| formula | symmetry | theory | result |
|---|---|---|---|
| Na2AuH5 | I4mm | r2SCAN meta-GGA | energy separation between the two highest valence bands 2.78 eV |
| BiCuO2 | R-3m, no. 166 | r2SCAN meta-GGA | density of states effective mass for electrons 0.42 m0; N_c at room temperature 6.8e+18 per cm³; E_CB2 − E_CB1 3.07 eV; hole effective mass 1.4 m0; m_dh* 6.3 m0; effective DOS N_v (T = 300 K) 4e+20 per cm³ |
| Y5PSe5 | C2/m, no. 12 | r²SCAN+rVV10 | ε′(633 nm) 2.6; ε_2 at 633 nm 1.1 |
| C3H8ClNO2 | P21/c, no. 14 | r²SCAN+rVV10 shifted to the HSE06 gap | static refractive index n(0) 1.60; electronic dielectric constant 2.55; refractive index n (λ = 589 nm) 1.61; zero-frequency electronic birefringence Δn(0) 0.059; birefringence at 589 nm 0.062; Abbe coefficient 56 |